[HSE06] HfIrSn intermetallic (F-43m), (110) surface, 6.7 Å film: near-Fermi-level density of states (DOS, window half-width ≈ 0.2 eV) = 0.691 states/eV per atom
[r²SCAN] Ti6WIr5 (Cmmm), (010) surface, 19.3 Å film: near-Fermi-level density of states (DOS, window half-width ≈ 0.2 eV) = 0.579 states/eV per atom
[mBEEF] lanthanum gold aluminum silicide (La3AuAl3Si2) (P-62m), (10-10) surface, 18.7 Å film: near-Fermi-level density of states (DOS, window half-width ≈ 0.2 eV) = 0.451 states/eV per atom
[HSE06] lanthanum iridium platinum silicide (LaIrPtSi2) (P4/nmm), (100) surface, 4.2 Å film: near-Fermi-level density of states (DOS, window half-width ≈ 0.2 eV) = 0.525 states/eV per atom
[HSE06] cobalt hafnium silicide (Co2Hf3Si4) (C2/m), (110) surface, 3.6 Å film: near-Fermi-level density of states (DOS, window half-width ≈ 0.2 eV) = 0.444 states/eV per atom
[HISS] Ir3Sn4 intermetallic (R-3m), (10-11) surface, 3.6 Å film: near-Fermi-level density of states (DOS, window half-width ≈ 0.2 eV) = 0.529 states/eV per atom
[SG4] Nb3Ru intermetallic, thin film exposing the (010) face, about 9 Å thick ({110} on the underlying cubic axes), with Ta for the outermost Nb: near-Fermi-level density of states (DOS, window half-width ≈ 0.2 eV) = 0.817 states/eV per atom
[BEEF-vdW] URuGa intermetallic (P-62m), (10-10) surface, 17.4 Å film: near-Fermi-level density of states (DOS, window half-width ≈ 0.2 eV) = 1.550 states/eV per atom, spin polarisation near the Fermi level = 49.35 %, maximum spin magnetic moment on a single atom = 2.071 μ_B
[r2SCAN+SOC] Y5Bi4Se (I4/m): near-Fermi-level density of states (DOS, window half-width ≈ 0.2 eV) = 0.247 states/eV per atom
[HSE06] Hf3TiP4, (11-20) film, about 7 Å thick, with As for the outermost P: near-Fermi-level density of states (DOS, window half-width ≈ 0.2 eV) = 0.424 states/eV per atom
[r2SCAN+D3(BJ)+SOC] Sr3Mg2Au3Sn (Amm2), (110) surface, 8.2 Å film: near-Fermi-level density of states (DOS, window half-width ≈ 0.2 eV) = 0.492 states/eV per atom
[PBEsol] Zr2BN (Cmcm): near-Fermi-level density of states (DOS, window half-width ≈ 0.2 eV) = 0.283 states/eV per atom
[HISS] AlB2-type TaB2 (P6/mmm), (10-11) surface, 16.6 Å film: near-Fermi-level density of states (DOS, window half-width ≈ 0.2 eV) = 0.215 states/eV per atom
[LDA] nickel indium carbide (Ni6In2C) (Fm-3m), (111) surface, 17.3 Å film: near-Fermi-level density of states (DOS, window half-width ≈ 0.2 eV) = 0.610 states/eV per atom
[PBEsol] SrMg2PtIn intermetallic (I4mm), (100) surface, 10.9 Å film: near-Fermi-level density of states (DOS, window half-width ≈ 0.2 eV) = 0.557 states/eV per atom
[LDA] Nb6CN2, thin film exposing the (10-10) face, about 9 Å thick (on the ordered crystal's own axes), with Ti for the outermost Nb: near-Fermi-level density of states (DOS, window half-width ≈ 0.2 eV) = 0.527 states/eV per atom
[r2SCAN+SOC] Mg4AgGa5 (P4/mmm), (110) surface, 8.4 Å film: near-Fermi-level density of states (DOS, window half-width ≈ 0.2 eV) = 0.368 states/eV per atom
[HSE06] Sc4SiPS2, thin film exposing the (100) face, about 10 Å thick, with In for the outermost Sc (remark: doubtful): near-Fermi-level density of states (DOS, window half-width ≈ 0.2 eV) = 0.157 states/eV per atom
[MS1] nickel tin arsenide (Ni5SnAs2), thin film exposing the (001) face, about 11 Å thick (on the ordered crystal's own axes), with Sb for the outermost As: near-Fermi-level density of states (DOS, window half-width ≈ 0.2 eV) = 0.626 states/eV per atom
[r2SCAN+rVV10] Ba2Sr3Pd intermetallic (Immm), (010) surface, 11.9 Å film: near-Fermi-level density of states (DOS, window half-width ≈ 0.2 eV) = 0.950 states/eV per atom
[N12] lanthanum tantalum silicide (LaTaSi3), thin film exposing the (11-20) face, about 9 Å thick (on the ordered crystal's own axes), with Sn for the outermost Si: near-Fermi-level density of states (DOS, window half-width ≈ 0.2 eV) = 0.593 states/eV per atom
[optB88-vdW] Ba6O5F (C2/m), (010) surface, 5.8 Å film: near-Fermi-level density of states (DOS, window half-width ≈ 0.2 eV) = 0.165 states/eV per atom
[MS-B86bl] Y3Co2 intermetallic (P-3m1): near-Fermi-level density of states (DOS, window half-width ≈ 0.2 eV) = 0.638 states/eV per atom
[PBEsol] Ti2CoZn intermetallic (P4/mmm), (110) surface, 10.6 Å film: near-Fermi-level density of states (DOS, window half-width ≈ 0.2 eV) = 0.986 states/eV per atom, spin polarisation near the Fermi level = 20.79 %, maximum spin magnetic moment on a single atom = 0.818 μ_B